Calculated properties

Calculations on interstitial H in amorphous InGaZnO4 (168-atom sample no. 1) with r2SCAN + transition-state theory (remark: a learned potential made the glass; the activation energy is too high, to judge by measurements) yield an activation energy Ea for diffusion of the defect with charge +1 between 100 and 400 °C of 1.13 eV and a log10 D0 (cm²/s), q = +1, 100–400 °C of -1.2.